Simulation summary

amorphous InGaZnO4, Zn atom (bonded to 4 O at 1.98 to 2.01 Å), defect-free, quenched sample 2
functional: LAK on r2SCAN geometries
remark: such values missed their lab check; a learned potential made the glass
⁶⁷Zn quadrupolar coupling constant C_Q: 16.7 MHz

In-Ga-Zn oxide (amorphous, 1:3:2 metal atomic ratio), Zn atom (bonded to 3 O at 1.87 to 1.95 Å), defect-free, quenched sample 3
functional: LAK on r2SCAN geometries
remark: such values missed their lab check; a learned potential made the glass
⁶⁷Zn quadrupolar coupling constant C_Q: 46.1 MHz

In-Ga-Zn oxide (amorphous, 4:2:3 metal atomic ratio), Zn atom (bonded to 4 O at 1.91 to 2.04 Å), defect-free, quenched sample 5
functional: r2SCAN meta-GGA
remark: such values missed their lab check; a learned potential made the glass
⁶⁷Zn quadrupolar coupling constant C_Q: -18.5 MHz
quadrupole asymmetry parameter η: 0.21

amorphous oxide of In and Zn in the atomic ratio 2:1, Zn atom (bonded to 4 O; 2.74 Å from the defect) at interstitial H (charge -1; as H on metal; nearest metals Zn at 1.7 Å, In at 2.0 Å, Zn at 2.7 Å, In at 2.8 Å and In at 3.2 Å)
functional: HSE06 on r2SCAN geometries
remark: such values missed their lab check; a learned potential made the glass; usually not the lowest form at this charge
⁶⁷Zn quadrupolar coupling constant C_Q: 33.1 MHz

amorphous oxide of In and Zn in the atomic ratio 1:3, Zn atom (bonded to 4 O; 2.66 Å from the defect) at interstitial H (charge +1; as a hydroxyl; nearest metals Zn at 2.3 Å, Zn at 2.3 Å, Zn at 2.5 Å, Zn at 2.5 Å and In at 2.6 Å)
functional: HSE06 on r2SCAN geometries
remark: such values missed their lab check; a learned potential made the glass
⁶⁷Zn quadrupolar coupling constant C_Q: -6.1 MHz

In-Ga-Zn oxide (amorphous, 2:2:1 metal atomic ratio), Zn atom (bonded to 4 O; 2.95 Å from the defect) at interstitial H (charge -1; as H on metal; nearest metals In at 1.9 Å, In at 2.0 Å, In at 2.2 Å, Zn at 2.9 Å and Ga at 3.2 Å)
functional: LAK on r2SCAN geometries
remark: such values missed their lab check; a learned potential made the glass; usually not the lowest form at this charge
⁶⁷Zn quadrupolar coupling constant C_Q: -14.6 MHz

In-Ga-Zn oxide (amorphous, 1:1:4 metal atomic ratio), Zn atom (bonded to 5 O; 3.52 Å from the defect) at an O vacancy holding one H (charge -1; as H on metal; the missing O was bonded to 4 Zn; nearest metals Zn at 1.5 Å, Zn at 1.7 Å, In at 2.1 Å, Zn at 2.7 Å and Zn at 3.3 Å)
functional: LAK on r2SCAN geometries
remark: such values missed their lab check; a learned potential made the glass; it may ionize in a larger cell; metals trap two of the electrons, and in HSE06 such forms are almost never as stable as charge +1
⁶⁷Zn quadrupolar coupling constant C_Q: -9.1 MHz

amorphous oxide of Ga and Zn in the atomic ratio 1:2, Zn atom (bonded to 4 O; 2.96 Å from the defect) at an O vacancy holding one H (charge -1; as H on metal; the missing O was bonded to 1 Ga and 3 Zn; nearest metals Zn at 1.5 Å, Zn at 1.6 Å, Zn at 1.8 Å, Zn at 2.0 Å and Zn at 3.3 Å)
functional: r2SCAN meta-GGA
remark: such values missed their lab check; a learned potential made the glass; metals trap two of the electrons, and in HSE06 such forms are almost never as stable as charge +1
⁶⁷Zn quadrupolar coupling constant C_Q: 20.6 MHz
quadrupole asymmetry parameter η: 0.84